DFT results

MS0 run on N (elemental nitrogen) (Immm) (remark: doubtful) finished: harmonic mean of the directional hole effective masses = 6.709 mₑ
GGA-PBEsol run on NaSc2SbO6 (R3) (remark: doubtful) finished: harmonic mean of the directional hole effective masses = 4.605 mₑ
mTASK run on As2SSe2 (C2/m), at 0.5 GPa finished: harmonic mean of the directional hole effective masses = 0.487 mₑ
vdW-DF3-opt2 run on Rb2CaMgBi2 (P-4m2) finished: harmonic mean of the directional hole effective masses = 0.699 mₑ